Computed values

At the hybrid DFT (HSE06) level, V5IrSi2 (P-4m2) shows a density of states within about 0.2 eV of the Fermi level of 0.478 states/eV per atom.
At the PET-OMat-S (machine-learned potential) level, Ba3 C3 N3 Rh1 (P6₃/m, No. 176) (+1.6% axial strain along [112̄0] at fixed cross-section) shows an energy relative to the unstrained cell of 1.565 meV/atom and a uniaxial stress, positive in tension of 1.363 GPa.